First-principles data

formula & case & theory & remark & core-level O 1s binding energy (from the vacuum level of the adsorbate-free surface, calibrated to one measured line) [eV] & core-level O 1s binding-energy shift (relative to the substrate's own line) [eV] \\
\hline
hydroxylated (-111) surface of monoclinic HfO2 with 2.3 terminal and 2.3 bridging OH groups per nm² & surface O atom (bonded to 3 Hf, and to Ga of the adsorbate; 1.7 Å below the adsorbate-free surface's top heavy atom) beside the adsorbed product of the step O-H* + O-Ga(OH)2* → (O)2Ga(OH)* + H2O (earlier: GaMe3 binds at O-H and loses Me as CH4, then H2O replaces the grafted group's Me with OH, releasing CH4 (twice)), coverage = 0.76/nm2 & PBEsol ΔSCF on r²SCAN+rVV10 geometries & its lab check passed, but had no case like this; the product may have lower forms & 535.31 & -0.04 \\